At the DFT-HSE06 level, MgZn₃S₂Se₂ (space group Pm, monoclinic) shows a computed E_g of 2.93 eV.